crystal & space group & system & method & remark & surface energy [J/m2] \\
\hline
monoclinic magnesium pyrovanadate(110) slab & C2/m & 15.1 Å film & SevenNet-0 (machine-learned potential) & - & 0.54 \\
FeCoPdNi & P4mm & (110) surface, 3.6 Å film & vdW-DF-C09 & doubtful: it includes the strain energy of another functional's geometry & 2.63 \\
tetragonal scandium nickel borocarbide(100) slab & I4/mmm & 5.0 Å film & DFT (PBEsol) & - & 2.62 \\
cubic RbNa$_2$Bi(110) slab & Fm-3m & 8.5 Å film & HISS & doubtful: it includes the strain energy of another functional's geometry & 0.34 \\